Computed values

| formula | system | theory | remark | electron work function [eV] |
|---|---|---|---|---|
| MoReS4 | sheet | PBE | - | 4.46 |
| In$_{2}$Sb$_{2}$Se$_{3}$Te$_{3}$ | freestanding sheet, in the Bi$_{2}$Sb$_{2}$Se$_{3}$Te$_{3}$ lattice | PBE | doubtful | 5.52 |
| Sn$_{2}$TiSSe$_{5}$ | freestanding sheet | PBEsol | doubtful | 5.72 |
| VHfSe$_{4}$ | freestanding sheet | LDA | - | 5.65 |